Calculated properties

| Crystal | Symmetry | Method | Incompressibility [GPa] |
|---|---|---|---|
| Ag3Ca3As2P | P3, No. 143 | PET-OMat-S+D3(BJ) (machine-learned potential) | 70 |
| β1-trinickel silicide | - | PBEsol | 241 |